{"formula": "Ge(111) surface with each topmost Ge atom bonded to one H atom", "case": "etch step (*Ge)GeH3 → *GeH + GeH2(g) (GeH2 leaving; once the site has reacted with 2 H2), 1.25 nm² supercell", "xc": "r2SCAN+rVV10", "remark": "the saddle covers only part of the step", "Ge-H distance at the transition state (a bond that the reaction forms) [Å]": 2.24, "Ge-H distance at the transition state (a bond that the reaction breaks) [Å]": 1.54, "Ge-Ge distance at the transition state (a bond that the reaction breaks) [Å]": 2.84, "lower bound on the transition state's imaginary frequency [cm-1]": 619}